formula & space group & case & method & remark & result \\
\hline
monoclinic hafnium dioxide & - & complex formed by Hf-site Si and Hf-site Nb, charge 0, spin 1/2, about C1 symmetry, nucleus: O with 1 Nb at 2.01 Å and 2 Hf at 2.15 to 2.18 Å, 2.01 Å from the atom with the most spin & r2SCAN on HSE06 geometries & in a test radical the isotropic part was over 25% off the all-electron value & ¹⁷O isotropic hyperfine coupling constant 1.07 MHz; anisotropic ¹⁷O hyperfine coupling constant b (A∥ = a + 2b) -3.10 MHz \\
alpha-aluminium oxide & R-3c, #167 & complex formed by Al-site Zn and Al-site Ga, charge 0, spin 1/2, about C1 symmetry, nucleus: O with 3 Al at 1.88 to 2.02 Å, with the most spin & DD-PBE0 on HSE06 geometries & HSE06, which gave the structure, may spread the hole too far & ¹⁷O isotropic hyperfine coupling constant -51.6 MHz; anisotropic ¹⁷O hyperfine coupling constant b (A∥ = a + 2b) -111 MHz; ¹⁷O quadrupolar coupling constant C_Q -12.4 MHz; Voronoi spin population of the atom 0.696 electrons \\